Simulation summary

Task: estimate the HSE06 result for a (110) film of Sc2HfCu (about 9 Å thick (on the ordered crystal's own axes)).
Answer: calculated band gap 0.0 eV

Task: estimate the r2SCAN+D3(BJ) result for orthorhombic TaTe₅ (tantalum telluride) (space group Cmcm, orthorhombic).
Answer: density of states within about 0.4 eV of the Fermi level 0.447 states/eV per atom

Task: estimate the rVV10 result for a Ge_{Sn} center in orthorhombic Ni₂SnAs (nickel tin arsenide) (space group Pmmn, orthorhombic) (1 out of 8).
Answer: density of states within about 0.4 eV of the Fermi level 0.524 states/eV per atom

Task: estimate the SevenNet-0 (machine-learned potential) result for tetragonal intermetallic Au₅Ni₄ (space group I4/mmm, tetragonal) (remark: doubtful: it relaxed to a cell whose proportions differ from the given one's by over 8%).
Answer: elastic constant C44 35.57 GPa, highest zone-centre vibration of the computed cell 173.2 cm⁻¹, Poisson's ratio (Hill average) 0.429, longitudinal speed of sound in a polycrystal 3.492 km/s, transverse speed of sound in a polycrystal 1.230 km/s and elastic Debye temperature 168.9 K

Q: What does PET-MAD-S 1.6 (machine-learned potential) give for a neutral Mo vacancy (12-fold site) in WMo (space group R3) (32-atom cell, Mo-rich)?
A: The formation energy is 3.0 eV.

Task: estimate the r2SCAN+rVV10 result for orthorhombic intermetallic NbW₂ (space group Cmmm, orthorhombic).
Answer: calculated band gap 0.0 eV

Task: estimate the HSE06 result for the (010) surface of HfPt3Pd4 (space group Immm) (8.0 Å film) (remark: doubtful: it includes the strain energy of another functional's geometry).
Answer: surface energy 1.9 J/m2

Q: What does LDA give for the (0 0 1) surface of monoclinic intermetallic Sc₃Zr₂Co₂ (space group C2/m, monoclinic) (22.3 Å thick film) (remark: doubtful: it includes the strain energy of another functional's geometry)?
A: The surface energy is 1.6 J/m2.

Q: What does HISS give for a Bᵢ⁰ center in hexagonal ScHfN₂ (scandium hafnium nitride) (space group P6₃/mmc, hexagonal) (simulation box of 32 atoms)?
A: The density of states within about 0.4 eV of the Fermi level is 0.178 states/eV per atom.

Task: estimate the vdW-DF2 result for Pd substituting for Co in SrCo2Ga9 (space group P6/mmm) (1 in 4).
Answer: density of states within about 0.4 eV of the Fermi level 0.444 states/eV per atom

Task: estimate the MS1 result for tetragonal TaTi₃V₄Si₄ (tantalum titanium vanadium silicide) (space group I4mm, tetragonal).
Answer: density of states within about 0.4 eV of the Fermi level 0.473 states/eV per atom

Q: What does WC give for the (112̄0) surface of hexagonal intermetallic LiCaSn (space group P6̄m2, hexagonal) (7.3 Å thick film)?
A: The density of states within about 0.2 eV of the Fermi level is 0.290 states/eV per atom.

Task: estimate the MACE-MPA-0+D3(BJ) (machine-learned potential) result for a neutral O interstitial in Sn3SiO8 (space group Immm) (36-atom cell, from the pure elements).
Answer: formation energy 2.0 eV

Q: What does PBEsol+DMFT give for a Li_{Zn} center in tetragonal intermetallic Rh₃Zn (space group I4/mmm, tetragonal) (1 out of 8)?
A: The largest lasting moment of a d shell in the paramagnet is 0.092 μB and the largest instantaneous moment of a d shell is 1.253 μB.

Task: estimate the HSE06 result for a Ge_{As} center (site 3 of 3) in rhombohedral ordered In₀.₈Ga₀.₂As₀.₆Sb₀.₄ (space group R3m, rhombohedral) (1 out of 12).
Answer: calculated gap between filled and empty levels 0.000 eV

Task: estimate the r2SCANh result for a Fe_{Cu} center in orthorhombic CuSiO₃ (space group Pmma, orthorhombic) (1 out of 8) (remark: not the ground state).
Answer: calculated gap between filled and empty levels 1.041 eV, net spin moment of the cell 11 μB and largest spin moment on one atom 3.679 μB

Q: What does MS1 give for a (100) thin film of Y₅P₄S (t_film ≈ 9 Å, surface ∥ parent {310}_cubic)?
A: The density of states within about 0.2 eV of the Fermi level is 0.220 states/eV per atom.

Q: What does OFR2 give for monoclinic intermetallic RuPt₂Al₄ (space group C2/m, monoclinic)?
A: The calculated band gap is 0.0 eV.

Task: estimate the rev-vdW-DF2 result for monoclinic ZnSb₂ (zinc antimonide) (space group P2₁/c, monoclinic) (remark: doubtful: it includes the strain energy of another functional's geometry).
Answer: formation energy 0.0 eV/atom

Q: What does rev-vdW-DF2 give for a Ga_{B} center in orthorhombic SrIr₂B₂ (strontium iridium boride) (space group Fddd, orthorhombic) (1 out of 12) (remark: doubtful: it includes the strain energy of another functional's geometry)?
A: The substitution energy is 0.9 eV.

Task: estimate the GW (G0W0@PBE) result for Sr2CdO3 (space group Immm).
Answer: calculated band gap 2.9 eV

Task: estimate the r2SCAN+rVV10 result for the (112̄0) surface of trigonal SrCoSeO₆ (space group P312, trigonal) (4.9 Å thick film).
Answer: calculated band gap 1.4 eV

Task: estimate the r2SCAN result for the (101̄0) surface of hexagonal CmCl₃ (space group P6₃/m, hexagonal) (6.4 Å thick film).
Answer: largest spin moment on one atom 6.749 μB

Task: estimate the PBEsol result for a V_{Rb}⁰ center in tetragonal Rb₂NiF₅ (rubidium nickel fluoride) (space group P4/mmm, tetragonal) (simulation box of 32 atoms) (remark: doubtful: the k-mesh, or the interpolation on it, may be too coarse).
Answer: spin polarisation near the Fermi level -7.35 %, net spin moment of the cell 0.358 μB and largest spin moment on one atom 0.075 μB

Q: What does r2SCAN give for the (0 0 1) surface of monoclinic KMnF₃ (potassium manganese fluoride) (space group P2₁/m, monoclinic) (8.8 Å thick film) (remark: not the ground state)?
A: The calculated band gap is 2.2 eV.

Task: estimate the SOGGA result for the (0 1 0) surface of monoclinic intermetallic AgCuAl (space group P2₁/m, monoclinic) (11.0 Å thick film) (remark: doubtful).
Answer: work function 4.7 eV

Task: estimate the PET-OMat-S (machine-learned potential) result for the (0 1 0) surface of orthorhombic Ag₂SnSe₃ (silver tin selenide) (space group Imm2, orthorhombic) (6.3 Å thick film).
Answer: surface energy 0.1 J/m2

Task: estimate the r2SCAN result for triclinic MnHgC₄N₄S₄ (space group P1, triclinic).
Answer: calculated widest gap near the Fermi level 2.284 eV and calculated gap between filled and empty levels 2.284 eV

Task: estimate the LDA result for the (1 0 0) surface of orthorhombic ordered Zr₀.₅Ti₀.₅AsTe (space group Imm2, orthorhombic) (3.6 Å thick film) (remark: doubtful: it includes the strain energy of another functional's geometry).
Answer: surface energy 1.0 J/m2

Task: estimate the optB86b-vdW result for K3Ta2NbO9 (space group Cmmm).
Answer: calculated widest gap near the Fermi level 1.911 eV and calculated gap between filled and empty levels 1.911 eV

Task: estimate the r2SCAN result for a Sb_{Te} center in rhombohedral Na₃TeF (space group R3̄m, rhombohedral) (1 out of 7).
Answer: substitution energy 2.7 eV

Task: estimate the PBEsol result for the (10-10) surface of BaSn2Te3 (space group P-3m1) (15.9 Å film).
Answer: mean distance to the nearest neighbour 3.042 Å, distance between the film's outermost nuclei 14.64 Å and shortest distance between two atoms 2.831 Å